First-principles data

| crystal | space group | functional | density [g/cm^3] | ΔE vs. competing phases [meV/atom] | E_coh per atom [eV atom⁻¹] |
|---|---|---|---|---|---|
| Cs12Ag6F19 | #2 | r2SCAN | 5.03 | 25 | 3.43 |
| Li11Mg2N5 | #160 | r2SCAN | 1.96 | 46 | 2.99 |